Simulation summary

* Nb₅Ir₇ (space group Pmm2, orthorhombic), (001)-plane biaxial strain: +1.2%: DFT (r2SCAN) a 2.860 angstrom, b lattice parameter 13.88 angstrom, lattice parameter c 4.786 angstrom, D_calc 15.82 g/cc, average nearest-neighbor distance 2.747 angstrom, shortest center-to-vertex distance in the Ir coordination polyhedron 2.720 angstrom
* Hf2CAs (space group P63/mmc), +2% biaxial strain in the (0001) plane: DFT (r2SCAN) a 3.517 angstrom, lattice parameter c 12.15 angstrom, D_calc 11.33 g/cc, average nearest-neighbor distance 2.458 angstrom, shortest center-to-vertex distance in the Hf coordination polyhedron 2.370 angstrom, maximum first-shell bond length around hafnium 2.370 angstrom
* ordered LiTaSe₁.₅S₀.₅ (space group P3m1, trigonal): DFT-PBEsol a 3.423 angstrom, lattice parameter c 13.39 angstrom, D_calc 7.884 g/cc, average nearest-neighbor distance 2.563 angstrom
* HfZr₂Pt₄Ge₄ (space group Immm, orthorhombic), at 6 GPa: DFT (r2SCAN) a 4.046 angstrom, b lattice parameter 6.824 angstrom, lattice parameter c 13.25 angstrom, D_calc 13.00 g/cc, average nearest-neighbor distance 2.552 angstrom, shortest center-to-vertex distance in the Zr coordination polyhedron 2.902 angstrom